Simulation summary

MS-B86bl predicts that YScN2 (P4/mmm, tetragonal) ((1,1) superlattice) has a cell volume per atom of 13.3 Å^3/atom.
HSE06 hybrid DFT predicts that Sc4Ru2LiCu (P4/nmm, tetragonal) ((2,2) superlattice) has an average DOS within approximately ±0.4 eV of the Fermi level of 0.497 states/eV per atom.
rMS-RPBEl predicts that PdPbS (Pca2_1, orthorhombic) has an average DOS within approximately ±0.4 eV of the Fermi level of 0.263 states/eV per atom.
HSE06 hybrid DFT gives HfZrTeSe (Pm, monoclinic) ((1,1) superlattice) an average DOS within approximately ±0.4 eV of the Fermi level of 0.275 states/eV per atom.
SevenNet-l3i5 (machine-learned potential) predicts that YPd2SiP (I4mm, tetragonal) has a stiffness matrix element C44 of 39.51 GPa, a maximum zone-centre vibrational frequency of the computational cell of 441.5 cm⁻¹, a Poisson's ratio (Voigt–Reuss–Hill average) of 0.372, a longitudinal wave speed cL in a polycrystal of 5.133 km s⁻¹, a speed of sound (shear waves, polycrystal) of 2.319 km s⁻¹ and a θD^el of 302.7 K.
MACE-MPA-0 (machine-learned potential) gives TaCo (Pm-3m, cubic) (remark: not the ground state) a formation energy from the elements of -0.10 eV/atom.
M11-L predicts that Li2RuIrNi2Ga2 (P-4m2) (2 + 2 superlattice) has a calculated VBM–CBM gap of 0.00 eV.
LAK gives Nb2CrIr (P4/mmm, tetragonal) a calculated VBM–CBM gap of 0.00 eV.